Simulation summary

crystal, symmetry, case, theory, remark, result
WRu3Si2, P4/mmm, -, HSE06, -, K_0 314 GPa
RuCuCo2Al4, I4/mmm, "neutral Vac_Ru defect, 32-site supercell, all Δμ = 0 relative to the elemental phases", PBEsol, -, formation energy 1.41 eV
Ge2Si5C, Amm2, "O_C defect, 1-in-4 replacement", GFN1-xTB (tight binding), -, average DOS within approximately ±0.4 eV of the Fermi level 0.265 states/eV per atom
Co8In, I4/mmm, "(001) surface, 7.1 Å film", HSE06, doubtful: it includes the strain energy of another functional's geometry, specific surface energy 1.46 J/m²
CdZn6O7, Imm2, "Cu_Zn defect (site 3 of 3), 1-in-12 replacement", r2SCAN, -, cell parameter a 3.292 Å; length of lattice vector b 23.36 Å; lattice constant c 4.471 Å; mean distance between the dopant and its 4 nearest neighbours 1.970 Å; relative change in volume per atom -0.423 %
K5RbBr6, Cm, -, PET-OMAD-S+D3(BJ) (machine-learned potential), -, K_0 18 GPa
Ba2H3Br, P-3m1, "S_Br defect, 1-in-9 replacement", EV93, "doubtful: the k-mesh, or the interpolation on it, may be too coarse", total spin magnetic moment of the cell 0.490 μ_B; largest on-site spin moment 0.024 μ_B
SnGe11, R3, "neutral Ge_Sn defect, supercell of 48 atoms, under tin-rich conditions", rVV10, doubtful: it includes the strain energy of another functional's geometry, formation energy -0.54 eV
SrCa2Au, P4mm, "(110) face, film 5.3 angstroms in thickness", HSE06, -, computed bandgap 0.00 eV
Sc3ZnO, P6_3/m, "F_O defect, 1-in-6 replacement", PBEsol, -, average DOS within approximately ±0.4 eV of the Fermi level 0.918 states/eV per atom
Sc3Pd2, P4/mmm, -, PBEsol, -, computed bandgap 0.00 eV
TiRuSi, Pnma, "As_Si defect, 1-in-8 replacement", r2SCAN, -, cell parameter a 6.131 Å; length of lattice vector b 3.929 Å; lattice constant c 7.207 Å; mean distance between the dopant and its 9 nearest neighbours 2.611 Å; relative change in volume per atom 0.312 %